3C-SiC (F-43m), Ca on C's site, charge +2, Ca relaxed off the site, no free-carrier scattering, 1e20 defects/cm³; r²SCAN + T-matrix and Boltzmann transport (remark: this method missed its lab check on dopants that give free carriers; the defect's scattering is probably a little low; may not be converged in the phonon mesh); relative reduction in κph (300 K): 62 %; extra thermal resistivity at T = 300 K: 3.3 m K/kW
monoclinic HfO2 (P21/c), interstitial P, charge +3, no free-carrier scattering, 1e20 defects/cm³, averaged over directions; PBEsol (partly with r²SCAN force constants) + T-matrix and Boltzmann transport (remark: the same calculation in r2SCAN missed its lab check on dopants that give free carriers; the defect's scattering is probably a little low; the host's anharmonic force constants fit less well than usual); relative reduction in κph (300 K): 26 %; extra thermal resistivity at T = 300 K: 26 m K/kW